Compound; Space group; Case; Method; Defect formation energy [eV]
CeTe₂; P4/nmm; neutral vacancy on the Te sublattice (5-fold site), Ce-rich limit, 24-atom supercell; GGA-PBEsol; 1.5